Formula & Symmetry & Method & Energy of formation [eV per atom] \\
\hline
CaO$_{10}$P$_{2}$V$_{2}$ & Fdd2, no. 43 & r²SCAN+U & -2.73 \\